Computed values

We ran PBE0-D3(BJ) on r²SCAN+rVV10 geometries on the reaction Al-N + H2O → Al-OH + H-N of one molecule with one Al-N bond in non-crystalline Al3O3N (at one 1.82 Å bond picked as typical, with the attacked Al bonded to 2 O and 2 N, and the leaving N to 4 Al at angles of 106°, 115° and 127° to the bond) (remark: a learned potential made the glass) and found that its theoretical gap of the cell at Γ (before the molecule comes) is 5.61 eV and its theoretical gap of the cell at Γ (with the molecule beside it, before it reacts) is 5.09 eV.
When O vacancy near the amorphous HfO2/amorphous In3GaZn2O8 interface (2.0 Å into the amorphous In3GaZn2O8 from interface 2, total charge +1, reaction: H in the O vacancy → the vacancy + H on a nearby anion) is calculated with r²SCAN + transition-state theory with a kT/h prefactor (remark: one path at one site in one model; may include a change elsewhere in the stack; an end point may not be fully relaxed; not checked against measurements), the log10 of the zero-point-corrected forward rate per second (at 125 °C) is -3.5, the log10 of the zero-point-corrected forward rate per second (at 400 °C) is 3.4, the log10 of the zero-point-corrected reverse rate per second (at 125 °C) is 0.1 and the log10 of the zero-point-corrected reverse rate per second (at 400 °C) is 5.5.
When one impact of a neutral 25 eV Ar atom on bare (111) face of Cu (incident along the normal, aimed at a point 0.1 Å from the middle of the widest gap between the top atoms, on a line that passes 1.36 Å from Cu at the top and 1.47 Å from Cu at the top, slab at 0 K, at the moment of the greatest force on the projectile) is calculated with r²SCAN+rVV10 on r²SCAN geometries (remark: not checked against measurements; one trajectory, not a mean), the potential energy (relative to the slab at rest and the projectile far away) is 12.91 eV.
When the initial uptake of MoOCl4 after the inhibitor ethanol (100 Pa; a layer with a one-molecule gap in each cell wherever it stays) on clean Mo(110) compared with amorphous SiO2 with an OH density of 4.1 nm⁻² (precursor at 10 Pa) is calculated with transition-state theory on rev-vdW-DF2//r²SCAN+rVV10 (no better than guessing on published processes) (remark: this method missed its lab check on sticking probabilities; first steps on ideal surfaces, not a film's selectivity; one patch of a glass that a learned potential made; the slab has a lower form; this approach missed its lab check on selectivity; uptake on Mo(110) is rough), the log10 of the uptake rate on Mo(110) over that on SiO2 (250 °C) is 2.3 and the log10 of the uptake rate on Mo(110) over that on SiO2 (400 °C) is 2.9.
When Bi on Ta's site in amorphous TaN (mean over sites) is calculated with PBEsol on r²SCAN geometries (remark: not checked against measurements; a learned potential made the glass; some hops differ from the host atom's; only 2 sites gave a value; sites were chosen for an easy hop of the host's atom), the binding energy to a neighbouring Ta vacancy (positive if they attract) is 2.26 eV.
We ran HSE06 on r²SCAN+rVV10 geometries on a free-standing (001) film of 8 cation layers cut from non-polar orthorhombic (Pbcn) HfO2 (indexed on a 4.9 × 5.7 × 5.2 Å cell, bare) (remark: not checked against measurements) and found that its surface energy (mean of both faces) is 1.65 J/m2, its energy relative to the bulk monoclinic (P21/c) phase is 424.9 meV per cation, its energy of the crystal that it was cut from relative to the bulk monoclinic (P21/c) phase is 65.5 meV per cation and its magnitude of the difference between its faces' vacuum levels is 0.00 eV.
We ran harmonic transition-state theory on RPBE//rev-vdW-DF2 on the reaction (CH3)2NNH2* → N(CH3)2* + NH2* on Mo(110) and found that its log10 of the forward rate constant in s⁻¹ (200 °C) is 10.9, its log10 of the forward rate constant in s⁻¹ (300 °C) is 11.4, its log10 of the forward rate constant in s⁻¹ (400 °C) is 11.8, its log10 of the backward rate constant in s⁻¹ (300 °C, per site at unit coverages) is -9.5 and its log10 of the reaction probability per collision from the gas (300 °C) is -1.8.
We ran RPBE//r²SCAN+rVV10 on an inhibitor layer of butyltrihydroxysilane (bound by Si(nBu)(OH)3 → SiC4H11O3* + ½ H2) on clean TiN(100) surface (1.78 nm² cell) (remark: r2SCAN+rVV10 missed its lab check on layers' densities and losses; its electronic state is in doubt) and found that its saturation coverage (until sites run out or further molecules gain over 1.6 eV less than the first) is 4.5 molecules per nm².
When an In atom (bonded to 5 O; 2.49 Å from the defect) at an O vacancy (charge 0; the missing O was bonded to 2 In and 2 Ga; nearest metals Ga at 1.5 Å, Ga at 1.9 Å, In at 2.4 Å, In at 2.5 Å and Zn at 3.5 Å) in a-In–Ga–Zn–O with cation ratio In:Ga:Zn = 4:2:3 is calculated with HSE06 on r²SCAN geometries (remark: such values missed their lab check, which had only other elements; a learned potential made the glass; it may ionize in a larger cell; the sign means little, as η is near 1), the quadrupole coupling C_Q of ¹¹⁵In is -104 MHz.
When the reaction Ru(tmm)(CO)3 → Ru(tmm)(CO)2* + CO (Ru(tmm)(CO)3 = tricarbonyl(trimethylenemethane)ruthenium) at a full inhibitor layer of acetic acid (bound by AcOH + OH* → C2H3O2* + H2O; 4.5 per nm²) on hydroxylated m-ZrO2(-111) surface (4.5 bridging OH/nm²) (1.33 nm² cell, gas at 10 Pa) is calculated with transition-state theory on ωB97M-V//r²SCAN+rVV10 (remark: not checked against measurements; from a constrained structure, not a true saddle; the final products' energy is unknown; with estimated vibrations), the log10 of the net rate per site in s⁻¹, ignoring competing reactions (150 °C) is -31.8, the log10 of the net rate per site in s⁻¹, ignoring competing reactions (250 °C) is -25.9 and the log10 of the net rate per site in s⁻¹, ignoring competing reactions (350 °C) is -21.8.
We ran r²SCAN on HSE06 geometries on a pair made of Ga-site Si and interstitial F in monoclinic IGZO (InGaZnO4) in P2/m (Ga and Zn ordered in rows, charge +1, spin 1/2, about C1 symmetry, nucleus: F with 1 Ga at 1.84 Å and 1 Zn at 1.95 Å, part of the defect, 2.29 Å from the atom with the most spin) (remark: a lower, rearranged state exists; in a test radical the isotropic part was over 25% off the all-electron value) and found that its isotropic ¹⁹F hyperfine coupling a is 120 MHz and its axial ¹⁹F hyperfine coupling b (A∥ = a + 2b) is 78.7 MHz.
We ran r²SCAN+rVV10 on a surface Si atom (bonded to 3 Si, and to Al of the adsorbate; level with the adsorbate-free surface's top heavy atom) beside the adsorbed product of the step Si-H* + AlCl3 → Si-AlCl2* + HCl on dimerized Si(100) (2×1) with a monolayer of H, one on each dimer atom (coverage 0.85 per nm²) (remark: the product may have lower forms) and found that its shortest bond length Si-Si is 2.36 Å, its longest bond length Si-Si is 2.41 Å and its bond length Si-Al (to the adsorbate) is 2.41 Å.
When the asymmetric 22.6° grain boundary (13 -11 3)/(7 13 -9) (Σ13) in L12 Al3Sc is calculated with r2SCAN meta-GGA (remark: not checked against measurements), the grain boundary energy is 1.04 J/m².
When one Na atom on free-standing monolayer 1H-WSe2 with one W vacancy is calculated with HSE06+rVV10 on r²SCAN+rVV10 geometries (remark: not checked against measurements; leaving the opening costs more), the barrier to pass through the sheet from its deepest site is 1.15 eV.
When a free-standing (111) slab, 1.07 nm thick, of cubic nickel monoaluminide (NiAl) in Pm-3m (13 atomic layers, both faces Al-terminated, with 7.1 O atoms/nm² adsorbed in an ordered layer on the top face, 300 K, current along [10-1]) is calculated with PBEsol on rescaled r²SCAN geometries (remark: not checked against measurements), the ballistic conductance per width is 7.57 G₀/nm, the ballistic conductance per cross-sectional area is 0.546 ×10¹⁵ S/m², the ratio to the bulk's ballistic conductance per area is 0.529, the ratio to the bulk's conductivity (at the same constant relaxation time) is 0.491 and the ratio to the clean film's ballistic conductance (along the same crystal direction) is 0.799.
When adsorbed CH3C(C)C(CH3)CHO on Ru(10-15) is calculated with RPBE//rev-vdW-DF2 (remark: the same calculation in rev-vdW-DF2 missed its lab check), the formation energy (against CH4(g), H2O(g) and H2(g)) is 6.45 eV.
We ran transition-state theory on ωB97M-V//PBE0-D3(BJ) on the gas-phase reaction SnEt2 → SnHEt + C2H4 (remark: not checked against measurements; the saddle lies below the separated products) and found that its log10 of the high-pressure rate constant in s⁻¹ (200 °C) is 3.2, its log10 of the high-pressure rate constant in s⁻¹ (300 °C) is 4.9 and its log10 of the high-pressure rate constant in s⁻¹ (400 °C) is 6.2.
When (1-ethyl-1,4-cyclohexadiene)(ethylbenzene)ruthenium adsorbed on a full inhibitor layer of acetylacetone (enol) (bound by Hacac + NH2* → C5H7O2* + NH3; 3.4 per nm²) on amorphous Si3N4 with 4.3 NH2 and 4.3 NH per nm² (1.16 nm² cell) is calculated with transition-state theory on optB88-vdW//r²SCAN+rVV10 (remark: not checked against measurements; crowded by its periodic images; one patch of a glass that a learned potential made; the slab has a lower form; with estimated vibrations), the Arrhenius activation energy of molecular desorption (250 °C) is 1.10 eV, the log10 of the rate constant of molecular desorption in s⁻¹ (150 °C) is 6.0, the log10 of the rate constant of molecular desorption in s⁻¹ (250 °C) is 8.5 and the log10 of the rate constant of molecular desorption in s⁻¹ (350 °C) is 10.2.
When the gas-phase reaction SiI3N(CH3)2 → SiIN(CH3)2 + I2 is calculated with r²SCAN+rVV10//PBE0-D3(BJ) (remark: not checked against measurements), the reaction enthalpy at 298 K is 275.9 kJ/mol.
We ran HSE06 hybrid DFT on an O vacancy (charge +1; the missing O was bonded to 3 Ga; nearest metals Ga at 1.8 Å, Ga at 2.5 Å, Ga at 2.7 Å, In at 3.0 Å and Ga at 3.3 Å) in non-crystalline In-Ga oxide of metal composition In:Ga = 1:1 (remark: not checked against measurements; a learned potential made the glass; it may ionize in a larger cell) and found that its energy relative to the mean of the two neighbouring charge states (positive if this form is never stable) is 1.11 eV.
When ZrCl(OH)2⁻(g) → ZrCl(OH)⁻(g) + OH(g) is calculated with ωB97M-V//ωB97X-D3(BJ) (remark: not checked against measurements), the dissociation energy at 0 K is 5.22 eV.
We ran ωB97M-V//ωB97X-D3(BJ) on the gas-phase ion-pair formation e⁻ + BMe2(NMe2) → BMe2⁺ + NMe2⁻ + e⁻ (remark: not checked against measurements) and found that its thermochemical threshold energy at 0 K is 10.71 eV.
We ran r²SCAN+SOC on α-nickel diarsenide (r2SCAN structure, axes a < b < c) and found that its mean Fermi velocity is 3.95 ×10⁵ m/s.
When the reaction Cu(hfac)(vtms)* → Cu(vtms)* + hfac* on Al-terminated θ-CuAl2(001) (hfac: hexafluoroacetylacetonate, vtms: vinyltrimethylsilane, SiC5H12) is calculated with harmonic transition-state theory on rev-vdW-DF2 (remark: this method missed its lab check on barriers; the surface itself rearranges; the barrier may be too low, as DFT didn't follow the whole path; it probably has a faster way to split), the log10 of the backward rate constant in s⁻¹ (300 °C, per site at unit coverages) is 2.4.